beta-trisilicon tetranitride [No. 176], zinc-on-silicon substitution, charge 0, spin 1, about Cs symmetry, nucleus: N with 2 Si at 1.66 to 1.67 Å and 1 Zn at 1.89 Å, 3.17 Å from the atom with the most spin, mean of 2 alike; r2SCAN on HSE06 geometries (remark: in a test radical the isotropic part was over 25% off the all-electron value); isotropic part of the nitrogen-14 hyperfine tensor: 2.55 MHz; nitrogen-14 anisotropic hyperfine parameter (A∥ − a)/2: 1.44 MHz